Calculations on NbTa5C6 [P-6, No. 174] with DFT (PBE) yield a lattice parameter along the a axis of 5.307 Å, a length of lattice vector c of 6.032 Å, a density of 12.07 g/cm3, a nearest-neighbor distance averaged over all atoms of 2.170 Å, a minimum first-shell distance around Nb of 2.221 Å and a distance from Nb to its farthest first-shell neighbor of 2.221 Å.